Calculated properties

We ran HSE06 (on a learned potential's structures, which DFT didn't relax again where its forces were small, with any size correction from that potential's own relaxations, and in HSE06's lattice) on monoclinic silver indium tungsten oxide AgInW2O8 (No. 13) and found that its migration barrier for interstitial Cu along the easiest path, by HSE06 is 0.17 eV.
When La2FeCrO6 (P21/c) is calculated with HSE06 (on a learned potential's structures, which DFT didn't relax again where its forces were small, with any size correction from that potential's own relaxations, and in HSE06's lattice), the migration barrier for interstitial Cu along the easiest path, by HSE06 is 0.737 eV.
We ran a search for hops corrected in HSE06 (with a learned potential, which alone relaxed some or all structures) on baddeleyite-type TaON and found that its migration barrier for interstitial Cu along the easiest path, by HSE06 is 2.22 eV.
We ran HSE06 (on a learned potential's structures, which DFT didn't relax again where its forces were small, with any size correction from that potential's own relaxations, and in HSE06's lattice) on tetragonal Ge1 Mg2 N4 Si1 (No. 121) (ion: Cu, by: interstitial, directions: 1) (remark: here with no correction for the supercell's size) and found that its migration barrier for interstitial Cu along the easiest path, by HSE06 is 1.519 eV.
When orthorhombic SrSnO3 (No. 62) (ion: Cu, by: interstitial, directions: 1) is calculated with a search for hops corrected in HSE06 (with a learned potential, which alone relaxed some or all structures) (remark: here with no correction for the supercell's size), the migration barrier for interstitial Cu along the easiest path, by HSE06 is 0.951 eV.
When monoclinic B1 Mn2 O4 (No. 14) is calculated with HSE06 (on a learned potential's structures, which DFT didn't relax again where its forces were small, with any size correction from that potential's own relaxations, and in HSE06's lattice), the migration barrier for interstitial Cu along the easiest path, by HSE06 is 0.315 eV.
We ran HSE06 (on a learned potential's structures, which DFT didn't relax again where its forces were small, with any size correction from that potential's own relaxations, and in HSE06's lattice) on tetragonal tin molybdenum oxide Sn2MoO6 (No. 136) and found that its migration barrier for interstitial Cu along the easiest path, by HSE06 is 0.438 eV.
We ran a search for hops corrected in HSE06 (with a learned potential, which alone relaxed some or all structures) on silicocarnotite-type Ca3Y2Si3O12 (ion: Cu, by: interstitial, directions: 1) and found that its migration barrier for interstitial Cu along the easiest path, by HSE06 is 0.806 eV.